{"compound": "Cd3AsSb", "space_group": "Cmme", "method": "PBE", "density of states within about 0.2 eV of the Fermi level [states/eV per atom]": 0.289}
{"compound": "distrontium iridium tetroxide (Sr2IrO4)", "space_group": "I4/mmm", "method": "MS2", "density of states within about 0.2 eV of the Fermi level [states/eV per atom]": 0.534}